First-principles data

compound	space group	method	net magnetic moment μ [Bohr magnetons per atom]
PbSnHfRuO6	F-43m	PBE	0.2